Nb in #229, (110)[1-10] shear loading, all other σij = 0 by r²SCAN (remark: not checked against measurements; approximate; only a few wavevectors were tested) => true stress at the onset of the first instability (elastic) 2.66 GPa, γ_eng at first instability 5.3 %
LiNbO3 in R3c, LiNbO3-type structure, in biaxial tension in (11-20), equal strains in the plane, free along its normal by r²SCAN (remark: not checked against measurements; approximate; only a few wavevectors were tested) => true stress at the onset of the first instability (elastic) 10.9 GPa, critical biaxial engineering strain εc for the first instability 6.1 %